{"compound": "Si: silicon with 2 C, 1 Ge and 1 H added, and 1 Si removed, in charge state −1, structure 6353e1", "method": "PBEsol", "energy from the start [eV]": 0.44}